Relaxed structures from a DFT study of Mg on Ga's site in GaP (F-43m)

They can include metastable forms and reference structures, such as a clean host or a free molecule. Learned potentials proposed many of the starting structures, and made any amorphous part.

A periodic cell (Ga127MgP128, charge -1), relaxed in HSE06:
256
Lattice="-10.9302 10.9302 10.9302 10.9302 -10.9302 10.9302 10.9302 10.9302 -10.9302" pbc="T T T"
Ga 10.957 8.188 -8.188
Ga 8.188 10.957 -8.188
P 6.834 6.834 -6.835
P 12.298 6.81 -6.81
P 9.564 9.564 -6.839
P 6.81 12.298 -6.81
Ga 5.469 5.469 -5.469
Ga 10.933 5.454 -5.454
Ga 8.204 8.204 -5.473
Ga 5.454 10.933 -5.454
P 6.836 4.102 -4.102
P 12.297 4.09 -4.09
P 4.102 6.836 -4.102
P 9.565 6.832 -4.1
P 6.832 9.565 -4.1
P 4.09 12.297 -4.09
Ga 5.465 2.737 -2.737
Ga 10.93 2.727 -2.727
Ga 16.403 2.725 -2.726
Ga 2.737 5.466 -2.737
Ga 8.2 5.468 -2.734
Ga 13.664 5.462 -2.73
Ga 5.468 8.2 -2.735
Ga 10.932 8.198 -2.736
Ga 2.727 10.93 -2.727
Ga 8.198 10.932 -2.736
Ga 5.462 13.665 -2.73
Ga 2.725 16.403 -2.726
P 1.423 1.423 -1.423
P 6.828 1.366 -1.367
P 12.298 1.363 -1.364
P 17.77 1.365 -1.365
P 4.12 4.12 -1.368
P 9.563 4.098 -1.366
P 15.03 4.098 -1.365
P 1.366 6.828 -1.367
P 6.84 6.84 -1.367
P 12.296 6.832 -1.367
P 4.098 9.563 -1.366
P 9.566 9.566 -1.368
P 1.363 12.299 -1.364
P 6.832 12.296 -1.367
P 4.098 15.03 -1.366
P 1.365 17.77 -1.365
Mg 0 -0.001 0.001
Ga 5.454 0 0
Ga 10.93 0 0
Ga 16.406 0 0
Ga 2.742 2.742 -0.027
Ga 8.194 2.732 -0.002
Ga 13.666 2.732 0.002
Ga 0 5.454 0
Ga 5.476 5.476 -0.004
Ga 10.93 5.465 0
Ga 2.732 8.194 -0.002
Ga 8.203 8.203 0
Ga 0 10.93 0
Ga 5.465 10.93 0
Ga 2.732 13.666 0.002
Ga 0 16.406 0
P 1.424 -1.424 1.424
P 6.828 -1.367 1.367
P 12.298 -1.364 1.364
P 17.77 -1.366 1.366
P -1.424 1.424 1.424
P 4.09 1.366 1.366
P 9.562 1.363 1.364
P 15.032 1.366 1.366
P 1.365 4.091 1.366
P 6.83 4.098 1.365
P 12.297 4.098 1.366
P -1.367 6.828 1.367
P 4.098 6.83 1.365
P 9.564 6.832 1.367
P 1.363 9.562 1.364
P 6.832 9.564 1.367
P -1.364 12.298 1.364
P 4.098 12.297 1.366
P 1.366 15.032 1.366
P -1.366 17.77 1.365
Ga 5.465 -2.737 2.737
Ga 10.93 -2.727 2.727
Ga 16.403 -2.726 2.726
Ga 2.742 -0.027 2.742
Ga 8.194 -0.002 2.732
Ga 13.666 0.001 2.732
Ga -0.027 2.742 2.742
Ga 5.458 2.726 2.726
Ga 10.93 2.727 2.727
Ga 16.394 2.737 2.737
Ga -2.737 5.466 2.737
Ga 2.726 5.458 2.726
Ga 8.196 5.462 2.73
Ga 13.66 5.468 2.735
Ga -0.002 8.194 2.732
Ga 5.462 8.196 2.73
Ga 10.928 8.198 2.736
Ga -2.728 10.93 2.727
Ga 2.727 10.93 2.727
Ga 8.198 10.928 2.736
Ga 0.001 13.666 2.732
Ga 5.468 13.66 2.734
Ga -2.726 16.403 2.726
Ga 2.737 16.395 2.737
P 6.836 -4.102 4.102
P 12.297 -4.09 4.09
P 4.12 -1.368 4.12
P 9.563 -1.366 4.098
P 15.03 -1.366 4.098
P 1.366 1.366 4.091
P 6.83 1.365 4.098
P 12.297 1.366 4.098
P -1.368 4.12 4.12
P 4.096 4.096 4.096
P 9.563 4.09 4.09
P 15.024 4.102 4.102
P -4.102 6.836 4.102
P 1.365 6.83 4.098
P 6.828 6.828 4.095
P 12.295 6.832 4.1
P -1.366 9.563 4.098
P 4.09 9.563 4.09
P 9.564 9.564 4.102
P -4.09 12.297 4.09
P 1.366 12.297 4.098
P 6.832 12.296 4.1
P -1.366 15.03 4.098
P 4.102 15.025 4.102
Ga 5.469 -5.47 5.469
Ga 10.934 -5.454 5.454
Ga 2.737 -2.737 5.466
Ga 8.2 -2.735 5.468
Ga 13.664 -2.73 5.462
Ga 0 0 5.454
Ga 5.476 -0.004 5.476
Ga 10.93 0 5.465
Ga -2.737 2.737 5.466
Ga 2.726 2.726 5.458
Ga 8.196 2.73 5.462
Ga 13.66 2.734 5.468
Ga -5.47 5.469 5.47
Ga -0.004 5.476 5.476
Ga 5.461 5.461 5.461
Ga 10.926 5.454 5.454
Ga -2.735 8.2 5.468
Ga 2.73 8.196 5.462
Ga 8.193 8.193 5.465
Ga -5.455 10.934 5.454
Ga 0 10.93 5.465
Ga 5.454 10.927 5.454
Ga -2.73 13.665 5.462
Ga 2.734 13.66 5.468
P 6.834 -6.835 6.835
P 12.298 -6.81 6.81
P 4.102 -4.102 6.836
P 9.565 -4.1 6.832
P 1.366 -1.367 6.828
P 6.84 -1.368 6.84
P 12.296 -1.367 6.832
P -1.367 1.366 6.828
P 4.098 1.365 6.83
P 9.564 1.367 6.832
P -4.102 4.102 6.836
P 1.365 4.098 6.83
P 6.828 4.094 6.828
P 12.295 4.1 6.832
P -6.835 6.834 6.835
P -1.368 6.84 6.84
P 4.094 6.828 6.828
P 9.562 6.81 6.811
P -4.101 9.565 6.832
P 1.366 9.564 6.832
P 6.81 9.562 6.81
P -6.811 12.298 6.811
P -1.367 12.296 6.832
P 4.1 12.295 6.832
Ga 10.957 -8.188 8.188
Ga 8.204 -5.473 8.205
Ga 5.468 -2.735 8.2
Ga 10.932 -2.736 8.198
Ga 2.732 -0.002 8.194
Ga 8.203 0 8.203
Ga -0.002 2.732 8.194
Ga 5.462 2.73 8.196
Ga 10.928 2.736 8.198
Ga -2.735 5.468 8.2
Ga 2.73 5.462 8.196
Ga 8.193 5.464 8.193
Ga -5.473 8.204 8.204
Ga 0 8.203 8.203
Ga 5.464 8.193 8.194
Ga 10.903 8.188 8.188
Ga -2.737 10.932 8.198
Ga 2.736 10.928 8.198
Ga 8.188 10.903 8.189
Ga -8.189 10.957 8.189
P 9.507 9.506 9.507
P 9.565 -6.84 9.565
P 6.832 -4.1 9.565
P 4.098 -1.366 9.564
P 9.566 -1.369 9.567
P 1.363 1.363 9.562
P 6.832 1.367 9.564
P -1.366 4.098 9.563
P 4.089 4.089 9.563
P 9.564 4.102 9.564
P -4.101 6.832 9.565
P 1.366 6.832 9.564
P 6.81 6.81 9.562
P -6.84 9.565 9.565
P -1.369 9.566 9.567
P 4.102 9.564 9.564
Ga 5.454 -5.454 10.934
Ga 2.727 -2.727 10.931
Ga 8.198 -2.736 10.932
Ga 0 0 10.93
Ga 5.465 0 10.93
Ga -2.728 2.727 10.931
Ga 2.727 2.727 10.93
Ga 8.198 2.736 10.929
Ga -5.454 5.454 10.934
Ga 0 5.465 10.93
Ga 5.454 5.454 10.927
Ga -2.737 8.198 10.932
Ga 2.736 8.198 10.928
Ga 8.188 8.188 10.903
Ga 8.188 -8.188 10.957
Ga -8.188 8.188 10.957
P 6.81 -6.81 12.299
P 4.09 -4.09 12.297
P 1.363 -1.364 12.299
P 6.832 -1.367 12.296
P -1.364 1.363 12.299
P 4.098 1.366 12.297
P -4.09 4.09 12.298
P 1.365 4.098 12.297
P 6.832 4.1 12.296
P -6.811 6.81 12.298
P -1.367 6.832 12.296
P 4.1 6.832 12.296
Ga 5.462 -2.73 13.665
Ga 2.732 0.001 13.667
Ga 0.001 2.732 13.667
Ga 5.468 2.734 13.66
Ga -2.73 5.462 13.665
Ga 2.734 5.468 13.66
P 4.098 -1.366 15.031
P 1.366 1.366 15.033
P -1.366 4.098 15.031
P 4.102 4.102 15.025
Ga 2.725 -2.726 16.403
Ga 0 0 16.406
Ga -2.726 2.726 16.403
Ga 2.736 2.737 16.395
P 1.365 -1.366 17.77
P -1.366 1.365 17.77

A periodic cell (Ga127MgP128, charge -1), relaxed in DD-r2SCAN (10.7% exact exchange):
256
Lattice="-10.8878 10.8878 10.8878 10.8878 -10.8878 10.8878 10.8878 10.8878 -10.8878" pbc="T T T"
Ga 10.914 8.156 -8.155
Ga 8.155 10.915 -8.155
P 6.807 6.808 -6.807
P 12.25 6.783 -6.783
P 9.527 9.528 -6.812
P 6.783 12.251 -6.783
Ga 8.172 8.173 -5.451
Ga 5.447 5.448 -5.448
Ga 10.891 5.432 -5.432
Ga 5.432 10.891 -5.432
P 6.809 4.086 -4.086
P 12.249 4.074 -4.073
P 4.085 6.809 -4.086
P 9.527 6.805 -4.084
P 6.805 9.528 -4.084
P 4.073 12.25 -4.073
Ga 5.444 2.726 -2.726
Ga 10.887 2.717 -2.716
Ga 16.338 2.715 -2.715
Ga 2.726 5.445 -2.726
Ga 8.168 5.447 -2.723
Ga 13.611 5.441 -2.719
Ga 5.446 8.169 -2.723
Ga 10.889 8.167 -2.725
Ga 2.716 10.888 -2.716
Ga 8.166 10.889 -2.725
Ga 5.44 13.612 -2.719
Ga 2.715 16.339 -2.715
P 1.42 1.42 -1.42
P 6.801 1.361 -1.361
P 12.25 1.358 -1.358
P 17.7 1.36 -1.36
P 4.104 4.105 -1.362
P 9.526 4.082 -1.36
P 14.972 4.082 -1.36
P 1.361 6.802 -1.361
P 6.814 6.814 -1.362
P 12.248 6.805 -1.361
P 4.082 9.526 -1.36
P 9.529 9.53 -1.363
P 6.805 12.248 -1.361
P 1.358 12.251 -1.358
P 4.082 14.972 -1.36
P 1.36 17.701 -1.36
Mg -0.001 0 0
Ga 5.433 0 0
Ga 10.887 0 0
Ga 16.342 0 0
Ga 2.732 2.732 -0.026
Ga 8.162 2.721 -0.001
Ga 13.613 2.721 0.002
Ga -0.001 5.433 0
Ga 10.887 5.444 0
Ga 5.455 5.455 -0.003
Ga 2.721 8.162 -0.001
Ga 8.171 8.171 0
Ga -0.001 10.888 0
Ga 5.443 10.888 0
Ga 2.721 13.614 0.002
Ga -0.001 16.342 0
P 1.42 -1.42 1.421
P 6.801 -1.361 1.362
P 12.25 -1.358 1.359
P 17.7 -1.36 1.361
P -1.421 1.42 1.421
P 4.074 1.36 1.361
P 9.524 1.358 1.359
P 14.974 1.361 1.362
P 1.36 4.075 1.361
P 6.803 4.083 1.361
P 12.249 4.082 1.361
P -1.362 6.801 1.362
P 4.082 6.804 1.361
P 9.527 6.805 1.362
P 1.358 9.525 1.359
P 6.805 9.527 1.362
P 4.082 12.249 1.361
P -1.359 12.251 1.359
P 1.361 14.974 1.362
P -1.361 17.701 1.361
Ga 5.444 -2.726 2.727
Ga 10.887 -2.717 2.717
Ga 16.338 -2.715 2.716
Ga 2.732 -0.027 2.733
Ga 8.162 -0.002 2.722
Ga 13.613 0.002 2.722
Ga -0.027 2.732 2.733
Ga 5.436 2.715 2.716
Ga 10.887 2.717 2.717
Ga 16.331 2.726 2.727
Ga -2.727 5.445 2.727
Ga 2.715 5.437 2.716
Ga 8.163 5.441 2.72
Ga 13.607 5.447 2.724
Ga -0.002 8.162 2.722
Ga 5.44 8.164 2.72
Ga 10.886 8.167 2.726
Ga -2.717 10.888 2.717
Ga 2.716 10.888 2.717
Ga 8.166 10.886 2.726
Ga 0.001 13.614 2.722
Ga 5.446 13.607 2.724
Ga -2.716 16.339 2.716
Ga 2.726 16.331 2.727
P 6.809 -4.086 4.086
P 12.249 -4.074 4.074
P 4.104 -1.363 4.105
P 9.526 -1.36 4.083
P 14.971 -1.36 4.083
P 1.36 1.36 4.075
P 6.803 1.36 4.083
P 12.249 1.36 4.083
P -1.363 4.105 4.105
P 4.079 4.08 4.08
P 9.525 4.074 4.074
P 14.966 4.086 4.086
P -4.087 6.809 4.086
P 1.36 6.804 4.083
P 6.801 6.802 4.079
P 12.247 6.805 4.085
P -1.361 9.526 4.083
P 4.073 9.526 4.074
P 9.526 9.527 4.087
P -4.074 12.25 4.074
P 1.36 12.249 4.083
P 6.805 12.248 4.085
P -1.361 14.972 4.083
P 4.085 14.966 4.086
Ga 5.447 -5.448 5.448
Ga 10.891 -5.433 5.433
Ga 2.726 -2.726 5.445
Ga 8.168 -2.724 5.447
Ga 13.611 -2.719 5.441
Ga -0.001 0 5.434
Ga 10.887 0 5.444
Ga -2.727 2.726 5.445
Ga 2.715 2.715 5.437
Ga 8.163 2.719 5.441
Ga 13.607 2.724 5.447
Ga -5.449 5.448 5.448
Ga 5.439 5.44 5.44
Ga 10.884 5.433 5.433
Ga -2.724 8.169 5.447
Ga 2.719 8.164 5.441
Ga 8.161 8.162 5.444
Ga -5.433 10.891 5.433
Ga -0.001 10.888 5.444
Ga 5.432 10.884 5.433
Ga -2.72 13.612 5.441
Ga 2.723 13.607 5.447
Ga 5.455 -0.003 5.456
Ga -0.004 5.455 5.456
P 6.807 -6.808 6.808
P 12.25 -6.783 6.784
P 4.085 -4.086 6.81
P 9.527 -4.084 6.806
P 1.361 -1.361 6.802
P 6.814 -1.362 6.815
P 12.248 -1.361 6.806
P -1.362 1.361 6.802
P 4.082 1.36 6.804
P 9.527 1.362 6.806
P -4.087 4.086 6.81
P 1.36 4.082 6.804
P 6.801 4.079 6.802
P 12.247 4.084 6.806
P -6.808 6.808 6.808
P -1.363 6.814 6.815
P 4.078 6.802 6.802
P 9.524 6.783 6.784
P -4.085 9.528 6.806
P 1.361 9.527 6.806
P 6.783 9.525 6.784
P -1.362 12.248 6.806
P 4.084 12.248 6.806
P -6.784 12.251 6.784
Ga 10.914 -8.156 8.156
Ga 8.172 -5.451 8.173
Ga 5.446 -2.724 8.169
Ga 10.889 -2.726 8.167
Ga 2.721 -0.002 8.163
Ga 8.171 0 8.172
Ga -0.002 2.721 8.163
Ga 5.44 2.719 8.164
Ga 10.886 2.726 8.167
Ga -2.724 5.447 8.169
Ga 2.719 5.441 8.164
Ga 8.161 5.443 8.162
Ga -5.452 8.173 8.173
Ga -0.001 8.171 8.172
Ga 5.443 8.162 8.162
Ga 10.86 8.156 8.156
Ga -8.156 10.915 8.156
Ga -2.726 10.889 8.167
Ga 2.725 10.886 8.167
Ga 8.155 10.861 8.156
P 9.527 -6.813 9.528
P 6.805 -4.084 9.528
P 4.082 -1.36 9.527
P 9.529 -1.363 9.53
P 1.358 1.358 9.525
P 6.805 1.362 9.528
P -1.361 4.082 9.527
P 4.073 4.074 9.526
P 9.526 4.086 9.527
P -4.085 6.805 9.528
P 1.361 6.805 9.528
P 6.783 6.783 9.525
P -6.814 9.528 9.528
P -1.364 9.53 9.53
P 4.086 9.527 9.527
P 9.467 9.467 9.468
Ga 8.155 -8.156 10.915
Ga 5.432 -5.433 10.892
Ga 2.716 -2.717 10.889
Ga 8.166 -2.726 10.89
Ga -0.001 0 10.888
Ga 5.443 0 10.888
Ga -2.717 2.717 10.889
Ga 2.716 2.717 10.888
Ga 8.166 2.726 10.887
Ga -5.433 5.433 10.892
Ga -0.001 5.444 10.888
Ga 5.432 5.433 10.885
Ga -8.156 8.156 10.915
Ga -2.726 8.167 10.89
Ga 2.725 8.167 10.887
Ga 8.155 8.156 10.862
P 6.805 -1.362 12.249
P 4.082 1.36 12.25
P 1.36 4.082 12.25
P 6.805 4.084 12.248
P -1.362 6.805 12.249
P 4.084 6.805 12.248
P 6.783 -6.783 12.251
P 4.073 -4.074 12.25
P 1.358 -1.358 12.251
P -1.359 1.358 12.251
P -4.074 4.074 12.25
P -6.784 6.783 12.251
Ga 5.44 -2.719 13.612
Ga 2.721 0.002 13.614
Ga 0.001 2.721 13.614
Ga 5.446 2.724 13.608
Ga -2.72 5.441 13.612
Ga 2.723 5.447 13.608
P 4.082 -1.36 14.973
P 1.361 1.361 14.975
P -1.361 4.083 14.973
P 4.085 4.086 14.967
Ga 2.715 -2.715 16.34
Ga -0.001 0 16.343
Ga -2.716 2.715 16.34
Ga 2.726 2.726 16.332
P 1.36 -1.36 17.701
P -1.361 1.36 17.701

A periodic cell (Ga127MgP128, charge -1), relaxed in r2SCAN:
256
Lattice="-10.9039 10.9039 10.9039 10.9039 -10.9039 10.9039 10.9039 10.9039 -10.9039" pbc="T T T"
Ga 10.93 8.168 -8.167
Ga 8.167 10.931 -8.167
P 6.817 6.818 -6.818
P 12.268 6.793 -6.793
P 9.541 9.542 -6.823
P 6.793 12.269 -6.793
Ga 5.455 5.456 -5.456
Ga 8.184 8.185 -5.459
Ga 10.907 5.44 -5.44
Ga 5.44 10.907 -5.44
P 6.819 4.092 -4.092
P 12.267 4.08 -4.079
P 4.092 6.819 -4.092
P 9.541 6.815 -4.09
P 6.815 9.542 -4.09
P 4.079 12.268 -4.079
Ga 5.452 2.73 -2.73
Ga 10.904 2.72 -2.72
Ga 16.363 2.719 -2.719
Ga 13.631 5.449 -2.723
Ga 2.73 5.453 -2.73
Ga 8.18 5.455 -2.727
Ga 5.454 8.181 -2.727
Ga 10.905 8.179 -2.729
Ga 2.72 10.904 -2.72
Ga 8.178 10.906 -2.729
Ga 5.448 13.632 -2.723
Ga 2.719 16.363 -2.719
P 1.421 1.422 -1.422
P 6.811 1.363 -1.363
P 12.268 1.36 -1.36
P 17.727 1.362 -1.362
P 4.11 4.111 -1.364
P 9.54 4.088 -1.362
P 14.994 4.088 -1.362
P 1.363 6.811 -1.363
P 6.824 6.824 -1.364
P 12.266 6.815 -1.363
P 4.088 9.54 -1.362
P 9.543 9.544 -1.365
P 1.36 12.269 -1.36
P 6.815 12.266 -1.363
P 4.088 14.994 -1.362
P 1.361 17.727 -1.362
Mg -0.001 0 0
Ga 5.441 0 0
Ga 10.903 0 0
Ga 16.366 0 0
Ga 2.736 2.736 -0.027
Ga 8.174 2.725 -0.001
Ga 13.633 2.725 0.002
Ga -0.001 5.441 0
Ga 5.463 5.464 -0.003
Ga 10.903 5.452 0
Ga 2.725 8.174 -0.001
Ga 8.183 8.183 0
Ga -0.001 10.904 0
Ga 5.451 10.904 0
Ga 2.725 13.634 0.002
Ga -0.001 16.367 0
P 1.421 -1.422 1.423
P 6.811 -1.363 1.364
P 12.268 -1.36 1.361
P 17.727 -1.362 1.363
P -1.423 1.422 1.423
P 4.08 1.362 1.363
P 9.538 1.36 1.361
P 14.996 1.363 1.364
P 1.362 4.081 1.363
P 6.813 4.088 1.362
P 12.267 4.088 1.363
P -1.364 6.811 1.364
P 4.088 6.813 1.362
P 9.541 6.815 1.364
P 1.36 9.539 1.361
P 6.815 9.541 1.364
P -1.361 12.269 1.361
P 4.088 12.267 1.363
P 1.363 14.996 1.364
P -1.363 17.727 1.363
Ga 5.452 -2.73 2.731
Ga 10.904 -2.72 2.721
Ga 16.363 -2.719 2.72
Ga 2.736 -0.027 2.737
Ga 8.174 -0.002 2.726
Ga 13.633 0.002 2.726
Ga -0.028 2.736 2.737
Ga 5.444 2.719 2.72
Ga 10.903 2.72 2.721
Ga 16.354 2.73 2.731
Ga 2.719 5.444 2.72
Ga 8.175 5.449 2.724
Ga -2.731 5.453 2.731
Ga 13.626 5.455 2.728
Ga -0.002 8.174 2.726
Ga 5.448 8.176 2.724
Ga 10.902 8.179 2.73
Ga -2.721 10.904 2.721
Ga 2.72 10.904 2.721
Ga 8.178 10.902 2.73
Ga 0.001 13.634 2.726
Ga 5.454 13.627 2.728
Ga -2.72 16.363 2.72
Ga 2.73 16.355 2.731
P 6.819 -4.092 4.093
P 12.267 -4.08 4.08
P 4.11 -1.365 4.111
P 9.54 -1.363 4.089
P 14.994 -1.362 4.089
P 1.362 1.362 4.081
P 6.813 1.362 4.089
P 12.267 1.363 4.089
P -1.365 4.111 4.111
P 4.085 4.086 4.086
P 9.539 4.08 4.08
P 14.988 4.092 4.093
P -4.093 6.819 4.093
P 1.361 6.813 4.089
P 6.811 6.812 4.085
P 12.265 6.815 4.091
P -1.363 9.54 4.089
P 4.079 9.54 4.08
P 9.54 9.541 4.093
P -4.08 12.268 4.08
P 1.362 12.267 4.089
P 6.815 12.266 4.091
P -1.363 14.994 4.089
P 4.092 14.988 4.093
Ga 10.907 -5.44 5.441
Ga 13.631 -2.723 5.449
Ga -0.001 0 5.442
Ga 2.719 2.719 5.445
Ga 8.175 2.723 5.449
Ga 5.447 5.448 5.448
Ga 10.9 5.44 5.441
Ga 2.723 8.176 5.449
Ga -5.441 10.907 5.441
Ga 5.44 10.9 5.441
Ga -2.724 13.632 5.449
Ga 5.455 -5.456 5.457
Ga 2.73 -2.73 5.453
Ga 8.18 -2.728 5.455
Ga 5.463 -0.004 5.464
Ga 10.903 0 5.452
Ga -2.731 2.73 5.453
Ga 13.626 2.728 5.455
Ga -5.457 5.456 5.457
Ga -0.004 5.464 5.464
Ga -2.729 8.181 5.455
Ga 8.173 8.174 5.452
Ga -0.001 10.904 5.452
Ga 2.727 13.627 5.455
P 6.817 -6.818 6.818
P 12.268 -6.793 6.794
P 4.092 -4.092 6.82
P 9.541 -4.09 6.816
P 1.363 -1.363 6.812
P 6.824 -1.364 6.825
P 12.266 -1.363 6.816
P -1.364 1.363 6.812
P 4.088 1.362 6.814
P 9.541 1.363 6.816
P -4.093 4.092 6.82
P 1.361 4.088 6.814
P 6.811 4.085 6.812
P 12.265 4.09 6.816
P -6.819 6.818 6.818
P -1.365 6.824 6.825
P 4.084 6.812 6.812
P 9.538 6.793 6.794
P -4.091 9.542 6.816
P 1.363 9.541 6.816
P 6.793 9.539 6.794
P -6.794 12.269 6.794
P -1.364 12.266 6.816
P 4.09 12.266 6.816
Ga 10.93 -8.168 8.168
Ga 8.184 -5.459 8.185
Ga 5.454 -2.728 8.181
Ga 10.905 -2.73 8.179
Ga 2.725 -0.002 8.175
Ga 8.183 0 8.184
Ga -0.002 2.725 8.175
Ga 5.448 2.723 8.176
Ga 10.902 2.73 8.179
Ga 2.723 5.449 8.176
Ga -2.729 5.455 8.181
Ga 8.173 5.451 8.174
Ga -5.46 8.185 8.185
Ga -0.001 8.183 8.184
Ga 5.451 8.174 8.174
Ga 10.876 8.168 8.168
Ga -8.168 10.931 8.168
Ga -2.73 10.906 8.179
Ga 2.729 10.902 8.179
Ga 8.167 10.877 8.168
P 9.541 -6.823 9.542
P 6.815 -4.09 9.542
P 4.088 -1.363 9.541
P 9.543 -1.365 9.544
P 1.36 1.36 9.539
P 6.815 1.363 9.542
P -1.363 4.088 9.541
P 4.079 4.08 9.54
P 9.54 4.092 9.541
P -4.091 6.815 9.542
P 1.363 6.815 9.542
P 6.793 6.793 9.539
P -6.824 9.542 9.542
P -1.366 9.544 9.544
P 4.092 9.541 9.541
P 9.481 9.482 9.482
Ga 8.167 -8.167 10.931
Ga 5.44 -5.44 10.908
Ga 2.72 -2.72 10.905
Ga 8.178 -2.73 10.906
Ga -0.001 0 10.904
Ga 5.451 0 10.904
Ga -2.721 2.72 10.905
Ga 2.72 2.72 10.904
Ga 8.178 2.73 10.903
Ga -5.441 5.44 10.908
Ga 5.44 5.44 10.901
Ga -0.001 5.452 10.904
Ga -8.168 8.168 10.932
Ga -2.73 8.179 10.906
Ga 2.729 8.179 10.903
Ga 8.167 8.167 10.877
P 6.793 -6.793 12.269
P 4.079 -4.08 12.268
P 1.36 -1.36 12.269
P 6.815 -1.363 12.267
P -1.361 1.36 12.269
P 4.088 1.362 12.268
P -4.08 4.08 12.268
P 1.362 4.088 12.268
P 6.815 4.09 12.266
P -6.794 6.793 12.269
P -1.364 6.815 12.267
P 4.09 6.815 12.266
Ga 5.448 -2.723 13.632
Ga 2.725 0.002 13.634
Ga 0.001 2.725 13.634
Ga 5.454 2.728 13.627
Ga -2.724 5.449 13.632
Ga 2.727 5.455 13.627
P 4.088 -1.362 14.995
P 1.363 1.363 14.997
P -1.363 4.088 14.995
P 4.092 4.092 14.989
Ga 2.719 -2.719 16.364
Ga -0.001 0 16.367
Ga -2.72 2.719 16.364
Ga 2.73 2.73 16.355
P 1.361 -1.362 17.728
P -1.363 1.362 17.728
